First-principles data

B3LYP-D4/C-PCM with 12 explicit outer waters run on aqueous-phase [Ti(NO3)(H2O)5]2+, pentagonal bipyramidal, doublet, ligand bound by 2 O; ligand, in any protonation state: nitrate finished: mean coordination bond length ⟨Ti–O_lig⟩ = 2.228 Å, average Ti–O distance to the coordinated water molecules = 2.085 Å, total number of HBs donated to the outer solvating waters = 9, count of accepted hydrogen bonds from outer-sphere water = 2